First-principles data

zinc-blende GaAs, Ti_i defect | r2SCAN with HSE06 band edges (remark: a lower state may be missing; spin-orbit coupling matters here, and is left out; less sure for a partly filled d or f shell) | E(1+/2+) - E_VBM: 0.44 eV | E_CBM - E(1+/2+): 0.92 eV
Si2ON2 (No. 36), Cu_i defect | r2SCAN with HSE06 band edges (remark: a lower state may be missing; less sure for a partly filled d or f shell; the carriers may be the host's own; the host's gap may be too narrow) | E(1-/1+) - E_VBM: 4.68 eV | E_CBM - E(1-/1+): 1.94 eV
3C-SiC (F-43m), Pb on C's site | G0W0 from r2SCAN + r2SCAN relaxation energies (remark: spin-orbit coupling matters here, and is left out; not converged with the cell's size; not checked against measurements) | E(0/1+) - E_VBM: 1.25 eV
Pt vacancy in freestanding monolayer 1T-PtS2 | dielectric-dependent range-separated hybrid r2SCAN (remark: such values missed their lab check) | E(1+/2+) - E_VBM: -0.17 eV | E_CBM - E(1+/2+): 3.33 eV | defect level ε(+2/+1) with respect to the vacuum level: -7.44 eV | E(0/1+) - E_VBM: 0.83 eV | E_CBM - E(0/1+): 2.33 eV | defect level ε(+1/0) with respect to the vacuum level: -6.44 eV
Ru on Mo's site beside a vacancy of S in free-standing monolayer 2H-MoS2 | r2SCAN+rVV10 (remark: such values missed their lab check) | E(0/1+) - E_VBM: 0.27 eV | E_CBM - E(0/1+): 1.50 eV | defect level ε(+1/0) with respect to the vacuum level: -5.89 eV | E(1-/0) - E_VBM: 1.62 eV | E_CBM - E(1-/0): 0.15 eV | defect level ε(0/-1) with respect to the vacuum level: -4.54 eV
2H-WSe2, La_W defect | DD-RSH-CAM (remark: not converged with the cell's size; less sure for a partly filled d or f shell; a charge may not be stable; this method missed its lab check) | E(3-/2-) - E_VBM: 1.34 eV | E_CBM - E(3-/2-): 0.17 eV
zinc-blende GaP, O_P defect, most favourable atomic arrangement for each defect charge | DD-r2SCAN (remark: not checked against measurements) | E(0/1+) - E_VBM: 1.33 eV | dε(+1/0)/dP, referenced to the VBM: -14 meV/GPa | pressure coefficient of EC − ε(+1/0): -4 meV/GPa; vs experiment: GaP (F-43m): defect level above the valence band 1.453 eV (for O, donor, first electron, P site, optical threshold from valence band to 1S(A1), optical absorption threshold)
sapphire (Al2O3), H_i defect, N↑ − N↓ equivalent to 0 μB at q = +1 and 1 μB at q = 0 | DFT-r2SCAN (remark: one charge is never the lowest (negative U); this method missed its lab check) | E(0/1+) - E_VBM: 5.10 eV | E_CBM - E(0/1+): 2.06 eV